Calculated properties

Q: What does vdW-DF3-opt2 give for Sr<sub>2</sub>CaHf<sub>3</sub>O<sub>9</sub> in Pm (remark: doubtful)?
A: The hole effective mass m<sub>h</sub>* harmonically averaged over directions is 2.696 mₑ.

Task: estimate the rVV10 result for C6H4BBrO2 in C2/c (-1.5% biaxial strain in the (001) plane) (remark: doubtful).
Answer: hole effective mass m<sub>h</sub>* harmonically averaged over directions 2.933 mₑ

Task: estimate the vdW-DF-cx result for Bi<sub>2</sub>OSe<sub>2</sub> in P4/nmm (at 2 GPa) (remark: doubtful).
Answer: hole effective mass m<sub>h</sub>* harmonically averaged over directions 0.241 mₑ

Task: estimate the r²SCAN result for Cd<sub>2</sub>SeS in Pmc2<sub>1</sub>.
Answer: hole effective mass m<sub>h</sub>* harmonically averaged over directions 0.350 mₑ and median optical transition energy 5.596 eV

Q: What does PBEsol give for Sr<sub>5</sub>PbS<sub>6</sub> in P-31m?
A: The hole effective mass m<sub>h</sub>* harmonically averaged over directions is 0.592 mₑ, the VRH shear modulus G is 29.83 GPa, the Young's modulus E in the Hill approximation is 75.27 GPa, the C11 is 85.07 GPa and the C12 is 38.09 GPa.

Task: estimate the TASK result for Mg2MoO5 in Cmcm (at 15 GPa).
Answer: hole effective mass m<sub>h</sub>* harmonically averaged over directions 1.556 mₑ

Task: estimate the MS-B86bl result for calcium thiosilicate (Ca<sub>2</sub>SiS<sub>4</sub>) in P2<sub>1</sub>/m (lattice parameters set to Sr<sub>2</sub>SiS<sub>4</sub> values) (remark: doubtful).
Answer: hole effective mass m<sub>h</sub>* harmonically averaged over directions 1.122 mₑ

Task: estimate the LDA result for tetragonal platinum(II) sulfide.
Answer: hole effective mass m<sub>h</sub>* harmonically averaged over directions 0.314 mₑ

Q: What does r²SCAN give for PbBeSSe in Cm?
A: The hole effective mass m<sub>h</sub>* harmonically averaged over directions is 0.611 mₑ.

Task: estimate the rev-vdW-DF2 result for β-lead(II) oxide (+0.8% strain applied along the [001] axis) (remark: doubtful).
Answer: hole effective mass m<sub>h</sub>* harmonically averaged over directions 2.102 mₑ

Task: estimate the EV93 result for CuAlSnSe4 in Imma (remark: doubtful).
Answer: hole effective mass m<sub>h</sub>* harmonically averaged over directions 0.607 mₑ

Task: estimate the r2SCAN+D3(BJ) result for C6H4F8N2O6 in P-1 (-1.5% uniaxial strain along [100]) (remark: doubtful).
Answer: hole effective mass m<sub>h</sub>* harmonically averaged over directions 6.130 mₑ

Q: What does HSE06+D3(BJ) give for C4I2F6Te in C2/c (remark: doubtful)?
A: The hole effective mass m<sub>h</sub>* harmonically averaged over directions is 3.854 mₑ.

Q: What does vdW-DF give for HgZn<sub>6</sub>Se<sub>7</sub> in R3m?
A: The hole effective mass m<sub>h</sub>* harmonically averaged over directions is 0.314 mₑ.

Q: What does r²SCAN give for AgYPo2 in Fd-3m?
A: The hole effective mass m<sub>h</sub>* harmonically averaged over directions is 0.330 mₑ and the energy relative to the R-3m ordering is 0.528 meV atom⁻¹.

Task: estimate the rev-vdW-DF2 result for HfZr2PtSe8 in P1 (remark: doubtful: the gap is so narrow that the bands may be inverted).
Answer: hole effective mass m<sub>h</sub>* harmonically averaged over directions 0.299 mₑ